Simulation summary

We ran r2SCAN on Pb2InNbO6 (P21/c, #14) and found that its crystal density is 8.54 g/cm^3 and its E_coh is 5.16 eV/atom.

When B3PO3 (R3, #146) is calculated with r2SCAN, the crystal density is 1.94 g/cm^3, the ΔE vs. competing phases is 320 meV atom⁻¹ and the E_coh is 5.99 eV/atom.